First-principles data

| crystal | symmetry | system | method | remark | result |
|---|---|---|---|---|---|
| TaFeBa2O6 | P4/mmm | - | AM05 | not the ground state | electronic density of states near the Fermi level (within about 0.4 eV) 0.210 states/eV per atom; near-EF spin polarization -47.33 %; highest spin moment of any atom 3.421 μB |
| ordered Sc0.25In0.25Al0.5N | P3m1 | neutral V_{Al} center (site 3 of 4), 48-atom cell | PBEsol+SOC | - | net magnetic moment of the simulation cell (spin only) 2.908 μB; highest spin moment of any atom 0.488 μB; largest magnitude of the atomic orbital moment μL 0.001 μB |
| ordered La2Br2.5Cl0.5 | C2/m | - | r2SCAN+SOC | - | electronic density of states near the Fermi level (within about 0.4 eV) 0.502 states/eV per atom |
| Al3B2P5 | Imm2 | - | MACE-MPA-0 (machine-learned potential) | - | atomic volume 17 Å³ per atom |
| NiInAg2F8 | P2/m | neutral In_{Ag} center, 24-atom cell, from the pure elements | HSE06 | doubtful: it includes the strain energy of another functional's geometry | E_form -5.9 eV |
| La4Au2Ag3 | P-3m1 | - | PBEsol | - | atomic volume 25 Å³ per atom |
| Fe2SrO6 | P-31m | - | TASK | not the ground state | total magnetic moment per atom 0.7 Bohr magnetons per atom |
| Cu2SiSe3 | Cmc2_1 | - | LDA | - | electron band mass 0.10 m_0 |